DFT results

When the reaction MoCp2H2 → MoH2(C5H5)* + C5H5* (MoCp2H2 = bis(cyclopentadienyl)dihydridomolybdenum) on clean TiN (100) facet (1.16 nm² cell, gas at 10 Pa) is calculated with transition-state theory on rev-vdW-DF2//r2SCAN+rVV10 (remark: this method missed its lab check on sticking probabilities; a higher saddle may lie on the way; crowded by its periodic images), the log10 of the back-reaction rate constant in s⁻¹ at 250 °C is 10.5.

We ran transition-state theory on r2SCAN+rVV10 on the reaction MoOF4 → MoF4* + O* on bare tungsten(110) (1.13 nm² cell, gas at 10 Pa) (remark: this method missed its lab check on sticking probabilities; a higher saddle may lie on the way; a structure isn't fully relaxed) and found that its log10 of the back-reaction rate constant in s⁻¹ at 250 °C is 4.3.

When the reaction Ru(EtCp)(dmpd) → C14H19Ru* + H* (by C-H scission; Ru(EtCp)(dmpd) = (2,4-dimethylpentadienyl)(ethylcyclopentadienyl)ruthenium) at a full inhibitor layer of butylphosphonic acid (bound by BuPO3H2 → PC4H10O3* + ½ H2; 5.7 per nm²), less one molecule per cell, on bare ruthenium(0001) (1.57 nm² cell, gas at 10 Pa) is calculated with transition-state theory on r2SCAN+rVV10 (remark: not checked against measurements; a higher saddle may lie on the way; a product has no bond to the surface, and might desorb; an unconfirmed saddle; the reference layer relaxed to a lower form; with estimated vibrations), the log10 of the back-reaction rate constant in s⁻¹ at 250 °C is -6.6.

When the reaction O-H* + Hf(NMe2)4 → O-Hf(NMe2)3* + HNMe2 (Hf(NMe2)4 = tetrakis(dimethylamido)hafnium) at a full inhibitor layer of hexamethyldisilazane (bound by SiMe3(NHSiMe3) + H* → SiC3H9* + SiC3H11N; 2.5 per nm²) on non-crystalline HfO2 with 6.7 surface OH groups per square nanometer (1.19 nm² cell, gas at 10 Pa) is calculated with transition-state theory on r2SCAN+rVV10 (remark: not checked against measurements; a surface atom is drawn up, over an unknown barrier; one patch of a glass that a learned potential made; the top may be a constrained point on the way into the layer; with estimated vibrations), the log10 of the back-reaction rate constant in s⁻¹ at 250 °C is 4.7.

We ran transition-state theory on rev-vdW-DF2//r2SCAN+rVV10 on the reaction MoO2Cl2 → MoOCl2* + O* at a full inhibitor layer of trichloro(propyl)silane (bound by Si(nPr)Cl3 → SiC3H7* + 3 Cl*; 2.0 per nm²) on bare molybdenum(110) (1.54 nm² cell, gas at 10 Pa) (remark: not checked against measurements; its electronic state is in doubt; the inhibitors move aside, over an unknown barrier; with estimated vibrations) and found that its log10 of the back-reaction rate constant in s⁻¹ at 400 °C is 11.6 and its log10 of the site-normalized forward reaction rate in s⁻¹ at 400 °C, treating the reaction as irreversible is 4.2.

When the reaction O-H* + MoOCl4 → O-MoOCl3* + HCl at a full inhibitor layer of acetylacetone (enol) (bound by Hacac + OH* → C5H7O2* + H2O; 3.6 per nm²) on non-crystalline Al2O3 with 7.2 surface OH groups per square nanometer (1.11 nm² cell, gas at 10 Pa) is calculated with transition-state theory on rev-vdW-DF2//r2SCAN+rVV10 (remark: not checked against measurements; a product has no bond to the surface, and might desorb; from a constrained structure, not a true saddle; one patch of a glass that a learned potential made; the slab has a lower form; with estimated vibrations), the log10 of the back-reaction rate constant in s⁻¹ at 400 °C is 11.2.

We ran transition-state theory on rev-vdW-DF2//r2SCAN+rVV10 on the reaction Mo(CO)6 → Mo(CO)5* + CO* (with further changes of bonds) on bare C54-TiSi2(001) slab (1.57 nm² cell, gas at 10 Pa) (remark: this method missed its lab check on sticking probabilities; other bonds change too; the slab has a lower form) and found that its log10 of the back-reaction rate constant in s⁻¹ at 250 °C is 7.3.

We ran transition-state theory on HSE06-D3(BJ)//r2SCAN+rVV10 on the reaction O-H* + Ru(acac)3 → O-Ru(acac)2* + Hacac (Ru(acac)3 = tris(acetylacetonato)ruthenium) at a full inhibitor layer of acetic acid (bound by AcOH + OH* → C2H3O2* + H2O; 3.4 per nm²) on amorphous SiO2 with 4.1 OH per nm² (1.45 nm² cell, gas at 10 Pa) (remark: not checked against measurements; an unconfirmed saddle; one patch of a glass that a learned potential made; the slab has a lower form; with estimated vibrations) and found that its log10 of the back-reaction rate constant in s⁻¹ at 250 °C is 7.6 and its log10 of the reaction probability at 250 °C is -22.7.

When the reaction aniline → NHPh* + H* (by N-H scission, opening one of the surface's Si-N bonds) on amorphous Si3N4 with 4.3 NH2 and 4.3 NH per 100 Å² of surface (1.16 nm² cell, gas at 10 Pa) is calculated with transition-state theory on optB88-vdW//r2SCAN+rVV10 (remark: r2SCAN+rVV10 missed its lab check on sticking probabilities; its edge-sharing tetrahedra may be unusually reactive; one patch of a glass that a learned potential made; the slab has a lower form), the log10 of the back-reaction rate constant in s⁻¹ at 250 °C is 0.1.

When the reaction [C2H5O]* + HfCl4 → Cl* + [C2H5O]HfCl3 at a full inhibitor layer of ethanol (bound by EtOH + OH* → C2H5O* + H2O; 4.7 per nm²) on amorphous Ta2O5 with 4.7 OH per nm² (1.27 nm² cell, gas at 10 Pa) is calculated with transition-state theory on optB88-vdW//r2SCAN+rVV10 (remark: not checked against measurements; from a constrained structure, not a true saddle; in the adsorbed product the ligand only bridges to the surface; one patch of a glass that a learned potential made; the products lie above the transition state; the slab has a lower form; the top may be a constrained point on the way into the layer; with estimated vibrations), the log10 of the back-reaction rate constant in s⁻¹ at 250 °C is 3.3.

When the reaction Hf(NMe2)4 → C8H23HfN4* + H* (by C-H scission; Hf(NMe2)4 = tetrakis(dimethylamido)hafnium) at a full inhibitor layer of butanethiol (bound by BuSH → C4H9S* + ½ H2; 5.4 per nm²) on bare Pt(111) (1.67 nm² cell, gas at 10 Pa) is calculated with transition-state theory on r2SCAN+rVV10 (remark: not checked against measurements; a higher saddle may lie on the way; a product has no bond to the surface, and might desorb; a surface atom is drawn up, over an unknown barrier; an unconfirmed saddle; with estimated vibrations), the log10 of the back-reaction rate constant in s⁻¹ at 250 °C is 6.6.

We ran transition-state theory on r2SCAN+rVV10 on the reaction HfCp(NMe2)3 → C11H22HfN3* + H* (by C-H scission; HfCp(NMe2)3 = (cyclopentadienyl)tris(dimethylamido)hafnium) at a full inhibitor layer of 2,2,6,6-tetramethyl-3,5-heptanedione (enol) (bound by Hthd → C11H19O2* + ½ H2; 1.3 per nm²) on bare copper(111) (1.48 nm² cell, gas at 10 Pa) (remark: not checked against measurements; a product has no bond to the surface, and might desorb; the inhibitors move aside, over an unknown barrier; with estimated vibrations) and found that its log10 of the back-reaction rate constant in s⁻¹ at 250 °C is 12.7.